Simulation summary

crystal; space group; theory; remark; result
Th2Mn12P7; #174; r2SCAN meta-GGA; -; "shear modulus 77.1 GPa; Young's modulus 182 GPa; Poisson ratio 0.18; density 7.28 g/cm³; hydrostatic bulk modulus 95.4 GPa; universal anisotropy index 0.10"
MgPd9Te2; P4/mmm; r2SCAN meta-GGA; -; "colour CIELAB (L*) 84; colour CIELAB (a*) 0.00; colour CIELAB (b*) 3; colour CIELAB (C*) 3"
Rb2WCl6; #12; r²SCAN+U+rVV10; -; "mean Bader basin volume (Rb) 26.9 Å³; mean Bader basin volume (W) 12.8 Å³; mean Bader basin volume (Cl) 29.6 Å³"
ScCoIr2Ga4; #166; r2SCAN meta-GGA; -; "electrons per atom (filled shells, Sc 3d) 1.9; band centre from the Fermi level (filled shells, Sc 3d) -2.23 eV; electrons per atom (filled shells, Co 3d) 7.9; band centre from the Fermi level (filled shells, Co 3d) -2.19 eV; electrons per atom (filled shells, Ir 5d) 8.1; band centre from the Fermi level (filled shells, Ir 5d) -3.10 eV"
Ba3Ir2O7; I4/mmm; r2SCAN meta-GGA; -; bulk modulus 140 GPa
Ta2Fe3Si; P63/mmc; r2SCAN meta-GGA; -; "interband ε2 (0.5 eV) 76; interband ε2 (0.75 eV) 64; interband ε2 (1 eV) 58; interband ε2 (1.25 eV) 44; interband ε2 (1.5 eV) 31; interband ε2 (2 eV) 24"
CsCmO3; #221; r2SCAN meta-GGA; -; volume 16.9 Å³ per atom
In2ZrF11; Ibam; r2SCAN meta-GGA; -; formation energy -2.97 eV per atom
FrCuF4; #127; r2SCAN meta-GGA; -; "mean Bader basin volume (Fr) 37.8 Å³; mean Bader basin volume (Cu) 8.0 Å³; mean Bader basin volume (F) 14.6 Å³"
Cs3NaZn2Cl8; #164; r²SCAN+rVV10; -; "quadrupole coupling size (Zn) 10.5 MHz; highest NQR line (Zn) 3.14 MHz"
Ba3OTe2; #62; HSE06 hybrid DFT; -; calculated band gap 2.46 eV
Au5In2Ga2; #12; r2SCAN meta-GGA; elastically unstable; "elastic constant (C44) -2.3 GPa; elastic constant (C55) 14.7 GPa; elastic constant (C66) 2.8 GPa; elastic constant (C15) 4.1 GPa; elastic constant (C25) -3.4 GPa; elastic constant (C35) -3.4 GPa"
Ba6RhIn2; P21/c; r2SCAN meta-GGA; -; "elastic constant (C44) 10.7 GPa; elastic constant (C55) 9.2 GPa; elastic constant (C66) 8.6 GPa; elastic constant (C15) -0.6 GPa; elastic constant (C25) -0.1 GPa; elastic constant (C35) 0.1 GPa"
CsMgCd3As3; #25; r²SCAN+rVV10; -; volume 27.1 Å³ per atom
Ca2PdZn3Al4; #115; r2SCAN meta-GGA; -; resistivity times mean free path along worst axis 15.3 ×10⁻¹⁶ Ω m²
C10H10Br2Cl4CuN2; #15; r²SCAN+rVV10; -; "electrons per atom (filled shells, N 2p) 3.5; band centre from the valence band top (filled shells, N 2p) -7.25 eV; electrons per atom (filled shells, H 1s) 0.6; band centre from the valence band top (filled shells, H 1s) -6.43 eV; electrons per atom (filled shells, Cu 3d) 9.3; band centre from the valence band top (filled shells, Cu 3d) -1.74 eV"